With r2SCAN+rVV10, we obtain for Be(N3)Cl (space group C2/m) a frequency of the lowest-lying optical mode of 63 1/cm, a highest Γ-point phonon frequency including LO–TO splitting of 2310 1/cm, a summed width of the hyperbolic frequency windows of 362 1/cm and a lowest IR-active phonon frequency of 555 1/cm.
With r2SCAN+rVV10, we obtain for Rb₂ZrSnTe₄ (rubidium zirconium tin telluride) (space group C2/c, #15) a frequency of the lowest-lying optical mode of 27 1/cm and a highest Γ-point phonon frequency including LO–TO splitting of 204 1/cm.
With r2SCAN+rVV10, we obtain for Cl2 Hf1 K4 Te3 (space group C2/m, #12) a frequency of the lowest-lying optical mode of 16 1/cm and a highest Γ-point phonon frequency including LO–TO splitting of 213 1/cm.
Calculations on HfS₂ (hafnium sulfide) (space group Fd3̄m, #227) with r2SCAN+rVV10 yield a frequency of the lowest-lying optical mode of 52 1/cm and a highest Γ-point phonon frequency including LO–TO splitting of 339 1/cm.
Calculations on LiInSe2 (space group R-3m) with r2SCAN+rVV10 yield a frequency of the lowest-lying optical mode of 85 1/cm and a highest Γ-point phonon frequency including LO–TO splitting of 332 1/cm.
With DFT (r2SCAN), we obtain for La₃Rh₄Ge₁₆ (lanthanum rhodium germanide) (space group I4/mmm, #139) a frequency of the lowest-lying optical mode of 29 1/cm, a frequency of the highest optical mode at q = 0 neglecting LO–TO splitting of 267 1/cm and a La vibrational wavenumber (in phase with its own images) of 67 1/cm.
With r2SCAN+rVV10, we obtain for Ba3 S4 Se3 Zr2 (space group I4/mmm, #139) a frequency of the lowest-lying optical mode of 34 1/cm and a highest Γ-point phonon frequency including LO–TO splitting of 423 1/cm.
With r2SCAN+rVV10, we obtain for Rb₃V₅O₁₄ (rubidium vanadium oxide) (space group P31m, #157) a frequency of the lowest-lying optical mode of 59 1/cm, a highest Γ-point phonon frequency including LO–TO splitting of 1054 1/cm and a Rb vibrational wavenumber (in phase with its own images) of 91 1/cm.
With r2SCAN+rVV10, we obtain for LiAuF₄ (lithium gold fluoride) (space group I4/mcm, #140) a frequency of the lowest-lying optical mode of -49 1/cm and a highest Γ-point phonon frequency including LO–TO splitting of 625 1/cm.
With r2SCAN+rVV10, we obtain for Cl4 Li2 Nb1 O1 (space group C2/m, #12) a frequency of the lowest-lying optical mode of 35 1/cm and a highest Γ-point phonon frequency including LO–TO splitting of 799 1/cm.
Calculations on Br2 Cs1 I1 Sn1 (space group Pmc2₁, #26) with r2SCAN+rVV10 yield a frequency of the lowest-lying optical mode of 15 1/cm, a highest Γ-point phonon frequency including LO–TO splitting of 161 1/cm and a Cs vibrational wavenumber (in phase with its own images) of 45 1/cm.
With r2SCAN+D4, we obtain for Cl2 Nb1 O1 (space group C2, #5) a frequency of the lowest-lying optical mode of 103 1/cm, a highest Γ-point phonon frequency including LO–TO splitting of 881 1/cm, a summed width of the hyperbolic frequency windows of 470 1/cm and a lowest IR-active phonon frequency of 103 1/cm.
Calculations on Ba2 Na1 Po4 Tl1 (space group I4̄2m, #121) with r2SCAN+rVV10 yield a frequency of the lowest-lying optical mode of 36 1/cm and a highest Γ-point phonon frequency including LO–TO splitting of 144 1/cm.
Calculations on Ge1 Pd1 S1 (space group P2₁3, #198) with r2SCAN+rVV10 yield a frequency of the lowest-lying optical mode of 115 1/cm and a highest Γ-point phonon frequency including LO–TO splitting of 343 1/cm.
With r2SCAN+rVV10, we obtain for demicheleite-(Cl) (BiSCl) a frequency of the lowest-lying optical mode of 21 1/cm and a highest Γ-point phonon frequency including LO–TO splitting of 301 1/cm.
Calculations on I1 Nb1 O2 (space group Ama2, #40) with r2SCAN+rVV10 yield a frequency of the lowest-lying optical mode of 51 1/cm, a highest Γ-point phonon frequency including LO–TO splitting of 848 1/cm and a summed width of the hyperbolic frequency windows of 433 1/cm.
Calculations on Ba2PbI6 (space group Immm) with r2SCAN+rVV10 yield a frequency of the lowest-lying optical mode of -23 1/cm and a maximum vibrational wavenumber of 118 1/cm.
With r2SCAN+rVV10, we obtain for TlAgTe (thallium silver telluride) (space group Pnma, #62) a frequency of the lowest-lying optical mode of 22 1/cm and a highest Γ-point phonon frequency including LO–TO splitting of 137 1/cm.
With r2SCAN+rVV10, we obtain for Ba₃PtTe₂ (barium platinum telluride) (space group Immm, #71) a frequency of the lowest-lying optical mode of 30 1/cm and a highest Γ-point phonon frequency including LO–TO splitting of 143 1/cm.
With r2SCAN+rVV10, we obtain for BiInTe₃ (bismuth indium telluride) (space group R3m, #160) a frequency of the lowest-lying optical mode of 34 1/cm and a highest Γ-point phonon frequency including LO–TO splitting of 159 1/cm.
With DFT (r2SCAN), we obtain for KNi₃In₅ intermetallic (space group P6/mmm, #191) a frequency of the lowest-lying optical mode of 62 1/cm, a frequency of the highest optical mode at q = 0 neglecting LO–TO splitting of 267 1/cm and a potassium vibration frequency with the remaining atoms frozen of 81 1/cm.
With r2SCAN+rVV10, we obtain for NaOH·2H2O (space group Amm2) a frequency of the lowest-lying optical mode of 81 1/cm, a highest Γ-point phonon frequency including LO–TO splitting of 3770 1/cm and a Na vibrational wavenumber (in phase with its own images) of 174 1/cm.
With r2SCAN+rVV10, we obtain for Hf₂Cl₇ (hafnium chloride) (space group C2, #5) a frequency of the lowest-lying optical mode of 38 1/cm and a highest Γ-point phonon frequency including LO–TO splitting of 381 1/cm.
With r2SCAN+D4, we obtain for Cl2 I1 Li1 (space group R3̄m, #166) a frequency of the lowest-lying optical mode of 75 1/cm, a highest Γ-point phonon frequency including LO–TO splitting of 312 1/cm, a summed width of the hyperbolic frequency windows of 91 1/cm and a lowest IR-active phonon frequency of 89 1/cm.